DFT-PBEsol run on tetragonal Fe6Sc2N (P4/mmm, No. 123), in the unit cell of Fe6Ga2N (remark: doubtful) finished: density of states within about 0.2 eV of the Fermi energy = 0.957 states/eV per atom
DFT-HSE06 run on monoclinic Pt2CuAl4 (C2/m, No. 12) finished: density of states within about 0.2 eV of the Fermi energy = 0.238 states/eV per atom